Calculated properties

When In at an W site in a-Ni₅₅W₄₅ (mean over sites) is calculated with RPBE on r2SCAN geometries (remark: the same calculation in r2SCAN missed its lab check; a learned potential made the glass; some hops end in hardly any well; only 1 site gave a value; sites were chosen for an easy hop of the host's atom), the activation energy of the vacancy hop relative to W's own (barrier difference less binding) is -1.39 eV. We ran RPBE on r2SCAN geometries on In at an W site in a-WSi₂ (mean over sites) (remark: not checked against measurements; a learned potential made the glass; some hops differ from the host atom's; only 1 site gave a value; sites were chosen for an easy hop of the host's atom) and found that its activation energy of the vacancy hop relative to W's own (barrier difference less binding) is -2.23 eV.